PW6B95-D3(BJ)//ωB97X-D3(BJ) predicts that the gas-phase addition WO2Cl2 + BH3 → WH(O)(BH2O)Cl2 (remark: not checked against measurements) has a 298 K enthalpy of the transition structure for elementary step 2 of 2 on the singlet PES relative to infinitely separated reactants of -77.8 kJ/mol.
PBE0-D3(BJ)//ωB97X-D3(BJ) predicts that gas-phase ligand exchange between TiI4 and Al(CH3)3 to form Ti(CH3)I3 and Al(CH3)2I (remark: not checked against measurements; one step's saddle wasn't found in DFT) has a 298 K enthalpy of the transition structure for elementary step 1 of 2 on the singlet PES relative to infinitely separated reactants of -9.3 kJ/mol.
ωB97M-V//ωB97X-D3(BJ) gives the gas-phase ligand exchange Ru(Me-amd)2(CO)2 + AlH3 → RuH(Me-amd)(CO)2 + AlH2(Me-amd) (Me-amd: N,N'-dimethylacetamidinate) (remark: not checked against measurements; one step's saddle wasn't found in DFT) a 298 K enthalpy of the transition structure for elementary step 1 of 2 on the singlet PES relative to infinitely separated reactants of -89.8 kJ/mol.
PBE0-D3(BJ)//ωB97X-D3(BJ) gives the gas-phase ligand exchange Ru(Me-amd)2(CO)2 + Si2H6 → RuH(Me-amd)(CO)2 + CH3NC(CH3)N(CH3)SiH2SiH3 (Me-amd: N,N'-dimethylacetamidinate) (remark: not checked against measurements) a 298 K enthalpy of the transition structure for elementary step 1 of 2 on the singlet PES relative to infinitely separated reactants of 57.2 kJ/mol.